Bi3InS6 [R3m], at 1.5 GPa by rev-vdW-DF2 => volume 24.3 Å³ per atom